Calculated properties

rhombohedral IrRhCoNi(11-20) slab (space group R3m), thickness t = 5.3 Å by DFT (PBEsol) -> total magnetic moment per atom 0.76 Bohr magnetons per atom
hexagonal Fe3GaSn2 (space group P6/mmm), neutral Sn_Ga defect, 36-atom simulation cell by DFT (PBEsol) -> computed energy separation between the highest filled and lowest empty states 0.000 eV